According to r2SCAN, orthorhombic SrPd5Ge3 (Cmcm, no. 63) has a real part of the relative permittivity at 633 nm of -4.5 and an imaginary part of the dielectric function at 633 nm of 16.